GGA-PBEsol gives MoKCs₂F₆ (Fm-3m, cubic) a formation energy of -2.64 eV per atom. SevenNet-0 (machine-learned potential) predicts that ZrHfN₂O (I4mm, tetragonal) has a formation energy of -2.13 eV per atom. GGA-PBEsol gives Na₃TeF (Pm-3m, cubic) ((001) plane strained biaxially by -0.8%) a lowest optical phonon at the zone centre (negative if imaginary) of 109.2 cm⁻¹. MS1 predicts that Sr2CaO2ClBr (I4mm) has a volume of 21.9 Å³ per atom.